First-principles data

According to r2SCAN, Y4IrCuZn2 (R-3m) has a volume of 21.3 Å³/atom. At the PBEsol level, C54 titanium digermanide ([001]–[010] shear strain: +3%) shows a density of states within about 0.2 eV of the Fermi level of 0.357 states/eV per atom, an energy relative to the unstrained cell of 2.771 meV/atom and a shear stress of 1.911 GPa.